Simulation summary

compound; space group; system; functional; remark; result
TiWAl6; C2/m; +0.5% uniaxial strain along [100]; MACE-MPA-0 (machine-learned potential); -; "elastic strain energy 0.302 meV/atom; stress along the uniaxial loading direction (positive for tension) 1.296 GPa"
Al2Ga2InP5; I-4m2; -3% biaxial strain in the (001) plane; PBEsol; -; "elastic strain energy 15.78 meV/atom; average in-plane normal stress (+ tensile, − compressive) -4.051 GPa"
B20 CrGe; P213; -0.75% uniaxial strain along [111]; r2SCAN; doubtful; "elastic strain energy 0.498 meV/atom; stress along the uniaxial loading direction (positive for tension) -1.389 GPa"
Zn2La; Imma; -0.75% biaxial strain in the (010) plane; PET-MAD-S 1.6 (machine-learned potential); -; "elastic strain energy 0.591 meV/atom; average in-plane normal stress (+ tensile, − compressive) -0.571 GPa"
BaB2O4; R3c; +2% uniaxial strain along [0001], other dimensions held; PBEsol; -; "elastic strain energy 0.838 meV/atom; stress along the uniaxial loading direction (positive for tension) 0.956 GPa"
Y3CoAl3Si2; P-62m; +3% shear strain between [0001] and [1-100]; SevenNet-0 (machine-learned potential); -; "elastic strain energy 1.978 meV/atom; shear stress component 1.122 GPa"
AuBiTe; C2/c; +1.6% biaxial strain in the (001) plane; r²SCAN+D3(BJ)-ATM; -; "elastic strain energy 3.684 meV/atom; average in-plane normal stress (+ tensile, − compressive) 1.218 GPa"
Cu3Pt2Co; Pmmm; +0.5% biaxial strain in the (001) plane; PET-OMat-S (machine-learned potential); -; "elastic strain energy 0.612 meV/atom; average in-plane normal stress (+ tensile, − compressive) 1.497 GPa"
C13H12N2O2; P-1; +0.8% biaxial strain in the (001) plane; rVV10; -; "elastic strain energy 0.043 meV/atom; average in-plane normal stress (+ tensile, − compressive) 0.109 GPa"
Sn2Ru; I4/mcm; -0.8% uniaxial strain along [100]; PET-OMat-S (machine-learned potential); -; "elastic strain energy 0.546 meV/atom; stress along the uniaxial loading direction (positive for tension) -1.133 GPa"
CuAu-ordered GaInP2; -; -1.2% biaxial strain in the (001) plane; CHGNet 0.3.0 (machine-learned potential); -; "elastic strain energy 0.803 meV/atom; average in-plane normal stress (+ tensile, − compressive) -0.441 GPa"
ZnS; P3m1; -1.6% biaxial strain in the (11-20) plane; PET-OMAD-S (machine-learned potential); -; "elastic strain energy 4.206 meV/atom; average in-plane normal stress (+ tensile, − compressive) -2.202 GPa"
Mo4WSc; C2/m; -1% uniaxial strain along [001]; PET-MAD-S 1.6 (machine-learned potential); -; "elastic strain energy 1.363 meV/atom; stress along the uniaxial loading direction (positive for tension) -2.627 GPa"
Hg2Zn3Te5; I-4m2; +3% biaxial strain in the (001) plane, other dimensions held; Stillinger-Weber (force field); -; "elastic strain energy 18.16 meV/atom; average in-plane normal stress (+ tensile, − compressive) 3.047 GPa"
Cd6S2SeTe3; P3m1; -2.4% biaxial strain in the (10-10) plane, other dimensions held; PBEsol; -; "elastic strain energy 12.93 meV/atom; average in-plane normal stress (+ tensile, − compressive) -2.895 GPa"
L10 IrTi; -; -1.6% uniaxial strain along [001]; HSE06; doubtful; elastic strain energy 2.946 meV/atom
rock-salt NbC; Fm-3m; +2.25% shear strain between [110] and [001]; MEAM (force field); -; "elastic strain energy 3.235 meV/atom; shear stress component 3.878 GPa"
Al3Co2; P-3m1; -1% biaxial strain in the (11-20) plane; MACE-MPA-0 (machine-learned potential); -; "elastic strain energy 2.445 meV/atom; average in-plane normal stress (+ tensile, − compressive) -2.920 GPa"
AlIn4P4Sb; Imm2; +3% biaxial strain in the (001) plane; LAK; -; "elastic strain energy 13.26 meV/atom; average in-plane normal stress (+ tensile, − compressive) 2.594 GPa"
Nb4SrBaO12; P2/m; -2.4% biaxial strain in the (100) plane; PET-OMat-S (machine-learned potential); -; "elastic strain energy 8.104 meV/atom; average in-plane normal stress (+ tensile, − compressive) -3.706 GPa"
AuRbSe; Cmcm; +2% biaxial strain in the (001) plane, other dimensions held; PET-OMAD-S+D3(BJ) (machine-learned potential); -; "elastic strain energy 3.646 meV/atom; average in-plane normal stress (+ tensile, − compressive) 0.951 GPa"
chalcopyrite AlCuSe2; -; +1% uniaxial strain along [001]; SevenNet-l3i5 (machine-learned potential); -; "elastic strain energy 0.315 meV/atom; stress along the uniaxial loading direction (positive for tension) 0.458 GPa"
BiAgSrBa; F-43m; -2% biaxial strain in the (111) plane; HSE06; -; "elastic strain energy 5.354 meV/atom; average in-plane normal stress (+ tensile, − compressive) -1.174 GPa"
WO3; P-421m; +1.5% shear strain between [110] and [001]; r2SCAN; -; "elastic strain energy 0.617 meV/atom; shear stress component 0.950 GPa"